Simulation summary

crystal & symmetry & method & reflectance at a wavelength of 450 nm [%] & reflectance at a wavelength of 550 nm [%] & reflectance at a wavelength of 633 nm [%] & reflectance at a wavelength of 650 nm [%] \\
\hline
NiAuSn2 & P-3m1 & r2SCAN meta-GGA & 59 & 59 & 60 & 61 \\